Calculated properties

Task: estimate the r²SCAN result for In3Au on amorphous HfO2 (remark: a learned potential made the glass; this method failed a lab check: effective work function on HfO₂).
Answer: metal gate effective work function 4.00 eV

Task: estimate the r²SCAN result for an Al3Sb/a-Al2O3 stack (remark: a learned potential made the glass; this method failed a lab check: effective work function on HfO₂).
Answer: metal gate effective work function 3.77 eV

Q: What does r²SCAN give for a MoZr/a-ZrO2 stack (remark: a learned potential made the glass; this method failed a lab check: effective work function on HfO₂)?
A: The metal gate effective work function is 3.80 eV.

Q: What does r²SCAN give for an AlAu/a-ZrO2 stack (remark: a learned potential made the glass; this method failed a lab check: effective work function on HfO₂)?
A: The metal gate effective work function is 3.89 eV.

Task: estimate the r²SCAN result for a Bi3Pt/a-ZrO2 stack (remark: a learned potential made the glass; this method failed a lab check: effective work function on HfO₂).
Answer: metal gate effective work function 4.22 eV

Q: What does r²SCAN give for PdV on amorphous Al2O3 (remark: a learned potential made the glass; this method failed a lab check: effective work function on HfO₂)?
A: The metal gate effective work function is 4.35 eV.

Q: What does r²SCAN give for a CaPd/a-HfO2 stack (remark: a learned potential made the glass; this method failed a lab check: effective work function on HfO₂)?
A: The metal gate effective work function is 3.33 eV.

Task: estimate the r²SCAN result for V3Os on amorphous Al2O3 (remark: a learned potential made the glass; this method failed a lab check: effective work function on HfO₂).
Answer: metal gate effective work function 4.07 eV

Q: What does r²SCAN give for a Nb3Ni/a-ZrO2 stack (remark: a learned potential made the glass; this method failed a lab check: effective work function on HfO₂)?
A: The metal gate effective work function is 4.04 eV.

Task: estimate the r²SCAN result for AlPd on amorphous HfO2 (remark: a learned potential made the glass; this method failed a lab check: effective work function on HfO₂).
Answer: metal gate effective work function 3.86 eV

Task: estimate the r²SCAN result for a Be3Zn/a-HfO2 stack (remark: a learned potential made the glass; this method failed a lab check: effective work function on HfO₂).
Answer: metal gate effective work function 3.48 eV

Q: What does r²SCAN give for an InTi/a-HfO2 stack (remark: a learned potential made the glass; this method failed a lab check: effective work function on HfO₂)?
A: The metal gate effective work function is 3.72 eV.

Q: What does r²SCAN give for a PdTi/a-ZrO2 stack (remark: a learned potential made the glass; this method failed a lab check: effective work function on HfO₂)?
A: The metal gate effective work function is 3.86 eV.

Q: What does r²SCAN give for an Au3Nb/a-HfSiO4 stack (remark: a learned potential made the glass; this method failed a lab check: effective work function on HfO₂)?
A: The metal gate effective work function is 4.70 eV.

Q: What does r²SCAN give for a Sb3Al/a-HfO2 stack (remark: a learned potential made the glass; this method failed a lab check: effective work function on HfO₂)?
A: The metal gate effective work function is 3.75 eV.

Task: estimate the r²SCAN result for an Ag3Al/a-HfO2 stack (remark: a learned potential made the glass; this method failed a lab check: effective work function on HfO₂).
Answer: metal gate effective work function 3.85 eV

Q: What does r²SCAN give for IrMg on amorphous ZrO2 (remark: a learned potential made the glass; this method failed a lab check: effective work function on HfO₂)?
A: The metal gate effective work function is 3.65 eV.

Q: What does r²SCAN give for a Ni3Al/a-HfO2 stack (remark: a learned potential made the glass; this method failed a lab check: effective work function on HfO₂)?
A: The metal gate effective work function is 4.02 eV.

Q: What does r²SCAN give for W3Os on amorphous ZrO2 (remark: a learned potential made the glass; this method failed a lab check: effective work function on HfO₂)?
A: The metal gate effective work function is 4.17 eV.

Q: What does r²SCAN give for a Co3Rh/a-Al2O3 stack (remark: a learned potential made the glass; this method failed a lab check: effective work function on HfO₂)?
A: The metal gate effective work function is 4.59 eV.

Task: estimate the r²SCAN result for a W/a-SiO2 stack (remark: a learned potential made the glass).
Answer: metal gate effective work function 4.24 eV, work function of the separated electrode 4.34 eV and unrelaxed interfacial separation energy per unit area 1.81 J/m²

Q: What does r²SCAN give for a Zr3Mo/a-SiO2 stack (remark: a learned potential made the glass)?
A: The metal gate effective work function is 3.73 eV, the work function of the separated electrode is 3.27 eV and the unrelaxed interfacial separation energy per unit area is 3.13 J/m².

Task: estimate the r²SCAN result for a RuTi/a-Al2O3 stack (remark: a learned potential made the glass; this method failed a lab check: effective work function on HfO₂).
Answer: metal gate effective work function 3.97 eV

Task: estimate the r²SCAN result for a Sb3Au/a-HfO2 stack (remark: a learned potential made the glass; this method failed a lab check: effective work function on HfO₂).
Answer: metal gate effective work function 4.53 eV

Task: estimate the r²SCAN result for AlPd on amorphous Al2O3 (remark: a learned potential made the glass; this method failed a lab check: effective work function on HfO₂).
Answer: metal gate effective work function 4.13 eV

Task: estimate the r²SCAN result for a Cd3Au/a-Al2O3 stack (remark: a learned potential made the glass; this method failed a lab check: effective work function on HfO₂).
Answer: metal gate effective work function 3.87 eV

Q: What does r²SCAN give for a Cr/a-Al2O3 stack (remark: a learned potential made the glass; this method failed a lab check: effective work function on HfO₂)?
A: The metal gate effective work function is 4.19 eV.

Q: What does r²SCAN give for a CaCd/a-Al2O3 stack (remark: a learned potential made the glass; this method failed a lab check: effective work function on HfO₂)?
A: The metal gate effective work function is 3.33 eV.

Task: estimate the r²SCAN result for Cr3Ag on amorphous ZrO2 (remark: a learned potential made the glass; this method failed a lab check: effective work function on HfO₂).
Answer: metal gate effective work function 3.96 eV

Task: estimate the r²SCAN result for a Tc3Ir/a-ZrO2 stack (remark: a learned potential made the glass; this method failed a lab check: effective work function on HfO₂).
Answer: metal gate effective work function 4.42 eV

Task: estimate the r²SCAN result for Ir3Zr on amorphous ZrO2 (remark: a learned potential made the glass; this method failed a lab check: effective work function on HfO₂).
Answer: metal gate effective work function 4.37 eV

Q: What does r²SCAN give for an Al3Pb/a-Al2O3 stack (remark: a learned potential made the glass; this method failed a lab check: effective work function on HfO₂)?
A: The metal gate effective work function is 3.64 eV.